Computed values

At the HSE level, the (101) surface plane of tetragonal Ga8Sn (No. 139) (slab thickness = 8.0 Å) (remark: doubtful: it includes the strain energy of another functional's geometry) shows a surface energy of 0.4 J/m².
At the r²SCAN level, a Si_{Al} center in orthorhombic SrAl2Te4 (No. 66) (on 1 of 8 sublattice sites) shows a lattice constant a of 6.758 Å, a lattice constant b of 11.87 Å, a lattice constant c of 11.87 Å, a mean distance from the doped site to its 4 nearest neighbours of 2.651 Å and a change in volume per atom of -0.148 %.